Computed values

DFT-PBEsol run on ordered Ga1.5Al0.5O3 (Cm), neutral gallium monovacancy (site 3 of 3), 30-atom simulation cell finished: average outward displacement of the defect's nearest neighbors = 0.093 Å, largest atomic shift in the host crystal = 0.204 Å
PBE+D3(BJ) run on MgPbI4 (magnesium lead iodide) (P-3m1), neutral magnesium monovacancy, 24-atom simulation cell finished: average outward displacement of the defect's nearest neighbors = 0.051 Å, largest atomic shift in the host crystal = 0.093 Å
DFT-r2SCAN run on zinc-blende gallium arsenide, neutral arsenic monovacancy, 32-atom simulation cell finished: average outward displacement of the defect's nearest neighbors = -0.203 Å, largest atomic shift in the host crystal = 0.203 Å
DFT-PBE run on ordered Ga0.5Al0.5P (R3m), neutral phosphorus monovacancy (next to 1 Al and 3 Ga), 28-atom simulation cell finished: average outward displacement of the defect's nearest neighbors = -0.181 Å, largest atomic shift in the host crystal = 0.191 Å
DFT-r2SCAN run on ordered Sn0.5Ge0.25Si0.25 (P-4m2), neutral antisite silicon on the germanium sublattice, 32-atom simulation cell finished: average outward displacement of the defect's nearest neighbors = -0.034 Å, largest atomic shift in the host crystal = 0.034 Å
DFT-PBE run on AlSb (aluminum antimonide) (F-43m), neutral antimony monovacancy, 32-atom simulation cell finished: average outward displacement of the defect's nearest neighbors = -0.297 Å, largest atomic shift in the host crystal = 0.297 Å
DFT-PBE run on intermetallic W2IrPt (Pmm2), neutral antisite platinum on the tungsten sublattice (site 2 of 2), 32-atom simulation cell finished: average outward displacement of the defect's nearest neighbors = 0.012 Å, largest atomic shift in the host crystal = 0.040 Å
DFT-r2SCAN run on half-Heusler TiCoSb (F-43m), neutral Co vacancy, 24-atom cell finished: average outward displacement of the defect's nearest neighbors = -0.036 Å, largest atomic shift in the host crystal = 0.051 Å
DFT-PBE run on TiSn3O8 (C222), neutral Ti-on-Sn antisite (site 1 of 2), 36-atom cell finished: average outward displacement of the defect's nearest neighbors = -0.081 Å, largest atomic shift in the host crystal = 0.092 Å
DFT-PBEsol run on Hf3Ge2 (P4/mbm), neutral Hf vacancy (4-fold site), 30-atom cell finished: average outward displacement of the defect's nearest neighbors = -0.033 Å, largest atomic shift in the host crystal = 0.179 Å
DFT-PBEsol run on Pb5Se4Te (C2/m), neutral Se-on-Pb antisite (site 1 of 3), 30-atom cell finished: average outward displacement of the defect's nearest neighbors = -0.059 Å, largest atomic shift in the host crystal = 0.329 Å
DFT-r2SCAN run on ordered RuGe0.25Si0.75 (R3), neutral germanium monovacancy, 32-atom simulation cell finished: average outward displacement of the defect's nearest neighbors = -0.066 Å, largest atomic shift in the host crystal = 0.140 Å
DFT-PBEsol run on Li3FeN2 (lithium iron nitride) (C2/c), neutral iron monovacancy, 24-atom simulation cell finished: average outward displacement of the defect's nearest neighbors = 0.151 Å, largest atomic shift in the host crystal = 0.414 Å
DFT-PBE run on GeSi2N4 (Cc), neutral nitrogen monovacancy (site 3 of 4), 28-atom simulation cell finished: average outward displacement of the defect's nearest neighbors = -0.067 Å, largest atomic shift in the host crystal = 0.343 Å
DFT-PBE run on CdHgZnS3 (P3m1), neutral S vacancy (next to 3 Cd and 1 Hg), under +2% of biaxial strain in the (0001) plane (on the ordered crystal's own axes), 24-atom cell finished: average outward displacement of the defect's nearest neighbors = -0.219 Å, largest atomic shift in the host crystal = 1.529 Å
DFT-PBEsol run on Na2SeO3 (sodium selenite) (P321), neutral sodium monovacancy (site 2 of 3), 36-atom simulation cell finished: average outward displacement of the defect's nearest neighbors = 0.165 Å, largest atomic shift in the host crystal = 0.195 Å
DFT-r2SCAN run on ordered Hf0.25Zr0.75SiS (I4mm), neutral zirconium monovacancy (site 2 of 2), 24-atom simulation cell finished: average outward displacement of the defect's nearest neighbors = -0.003 Å, largest atomic shift in the host crystal = 0.124 Å
DFT-PBE run on ordered Mg0.5Zn0.5O (Cmmm), neutral oxygen monovacancy (site 1 of 2), 32-atom simulation cell finished: average outward displacement of the defect's nearest neighbors = -0.099 Å, largest atomic shift in the host crystal = 0.199 Å
DFT-PBE run on TiNb2TaC4 (P2/m), neutral Nb-on-Ta antisite, 32-atom cell finished: average outward displacement of the defect's nearest neighbors = 0.009 Å, largest atomic shift in the host crystal = 0.009 Å
DFT-r2SCAN run on hcp copper, neutral copper vacancy, 36-atom simulation cell finished: average outward displacement of the defect's nearest neighbors = -0.026 Å, largest atomic shift in the host crystal = 0.026 Å
DFT-r2SCAN run on ordered MnGa0.5Al0.5Sn (P4mm), neutral antisite tin on the gallium sublattice, 24-atom simulation cell finished: average outward displacement of the defect's nearest neighbors = 0.076 Å, largest atomic shift in the host crystal = 0.152 Å
PBE+D3(BJ) run on BiSeI (bismuth selenoiodide) (Pnma), neutral iodine monovacancy, 24-atom simulation cell finished: average outward displacement of the defect's nearest neighbors = -0.102 Å, largest atomic shift in the host crystal = 0.170 Å
DFT-r2SCAN run on K2PdCl4 (potassium tetrachloropalladate) (P4/mmm), neutral chlorine monovacancy, 28-atom simulation cell finished: average outward displacement of the defect's nearest neighbors = 0.106 Å, largest atomic shift in the host crystal = 0.234 Å
DFT-PBE run on ordered Sr0.5Ba0.5H2 (P4/mmm), neutral antisite strontium on the barium sublattice, 24-atom simulation cell finished: average outward displacement of the defect's nearest neighbors = -0.086 Å, largest atomic shift in the host crystal = 0.087 Å